DFT results

trigonal Sb2Ge2Se5 (P-3m1) was studied in rVV10, where its ΔEf equals -0.3 eV/atom.

Within GGA-PBE, CuInO2 (P3m1) is found to have a ΔEf of -0.9 eV/atom.

Within GGA-PBEsol, Mg6SiSn2 (Immm) is found to have a ΔEf of -0.2 eV/atom.

trigonal Zn6SeS2Te3 (P31m) was studied in vdW-DF-cx (remark: doubtful: it includes the strain energy of another functional's geometry), where its ΔEf equals -0.5 eV/atom.

rhombohedral BiSbSe2Te (R3m) was studied in LDA (remark: doubtful: it includes the strain energy of another functional's geometry), where its ΔEf equals -0.2 eV/atom.

Within revPBE, monoclinic AlIn2P2As (Cm) is found to have a ΔEf of -0.4 eV/atom.

NbTe4 (P4/mcc) was studied in PET-OMat-S (machine-learned potential), where its ΔEf equals -0.3 eV/atom.

ilmenite-type magnesium metastannate was studied in MACE-MPA-0 (machine-learned potential), where its ΔEf equals -2.2 eV/atom.

Within rev-vdW-DF2, monoclinic GeSi2N4 (P21/m) (remark: doubtful: it includes the strain energy of another functional's geometry) is found to have a ΔEf of -0.8 eV/atom.

Within MACE-MPA-0+D3(BJ) (machine-learned potential), orthorhombic tridymite (SiO2) (C2221) is found to have a ΔEf of -3.0 eV/atom. As measured, SiO2 (α quartz, P3121) has a formation enthalpy of -911 kJ/mol, or -3.15 eV/atom (298.15 K).

monoclinic ordered SnS1.4Se0.6 (Cm) was studied in PBE+D3(BJ), where its ΔEf equals -0.5 eV/atom.

Within GGA-PBEsol, In3AlGa2N6 (P31m) is found to have a ΔEf of -0.4 eV/atom.

Within r²SCAN, orthorhombic ScGdSi2 (Amm2) (remark: doubtful: it includes the strain energy of another functional's geometry) is found to have a ΔEf of -0.8 eV/atom.

cubic LiSr3 (Fm-3m) was studied in GGA-PBE (remark: doubtful: it includes the strain energy of another functional's geometry), where its ΔEf equals 0.0 eV/atom.

Fe6Co4NiPd (I4/mmm) was studied in LAK (remark: doubtful: it includes the strain energy of another functional's geometry), where its ΔEf equals -0.1 eV/atom.

triclinic SnPbGe2Bi4Te10 (P1) was studied in GGA-PBEsol, where its ΔEf equals -0.2 eV/atom.

Within SCAN, hexagonal Al5Ni2 (P63/mmc) (remark: doubtful: it includes the strain energy of another functional's geometry) is found to have a ΔEf of -0.5 eV/atom.

IrRuO4 (Cmmm) was studied in SevenNet-l3i5 (machine-learned potential), where its ΔEf equals -0.9 eV/atom.

tetragonal AuCl (gold(I) chloride) (I41/amd) was studied in r2SCAN+D3(BJ) (remark: doubtful: it includes the strain energy of another functional's geometry), where its ΔEf equals -0.3 eV/atom. In the lab, AuCl (I41/amd) shows a formation enthalpy of -36.4 kJ/mol, or -0.189 eV/atom (298 K).

Within r²SCAN, a sheet of ordered Sc2Se0.5Te2.5 (remark: doubtful: it includes the strain energy of another functional's geometry) is found to have a ΔEf of -1.3 eV/atom.

Within GGA-PBEsol, WP (I41md) is found to have a ΔEf of -0.4 eV/atom.

Within LDA, monoclinic Sn2VSSe5 (Cm) (remark: doubtful: it includes the strain energy of another functional's geometry) is found to have a ΔEf of -0.4 eV/atom.

A sheet of rhombohedral SnCdS3 (R3m) (1L) was studied in PET-OMat-S (machine-learned potential) (remark: doubtful: it includes the strain energy of another functional's geometry), where its ΔEf equals -0.3 eV/atom.

Within MACE-MPA-0+D3(BJ) (machine-learned potential), rhombohedral ordered In0.5Al1.5O3 (R3) is found to have a ΔEf of -2.8 eV/atom.